Compound	System	Theory	Remark	E − ⟨E⟩ over O sites at q = +1 [eV]
H interstitial in amorphous Sn-Zn-O (Sn:Zn = 1:1)	averaged over all O with 2 Sn and 2 Zn nearest neighbours	r2SCAN meta-GGA	a learned potential made the glass; not checked against measurements	0.15